First-principles data

Within PET-OMAD-S (machine-learned potential), the (111) surface of L12 TaRh3 (Pm-3m) (4.4 Å film) is found to have a surface energy of 2.25 J/m2.

Within PET-MAD-S 1.6 (machine-learned potential), the (1 0 0) face of lithium hexafluoroplatinate(IV) (Li2PtF6) (P42/mnm) (9.3 Å slab) is found to have a surface energy of 1.33 J/m2.